| Formula | Symmetry | Method | Birefringence Δn | Optical index n |
|---|---|---|---|---|
| MgZnSiO₄ | Pnma | r2SCAN, of the electrons alone, at long wavelengths | 0.082 | 1.743 |
| ordered In₀.₈₇₅Al₀.₁₂₅As | F4̄3m | r2SCAN, of the electrons alone, at long wavelengths | 0.000 | 3.460 |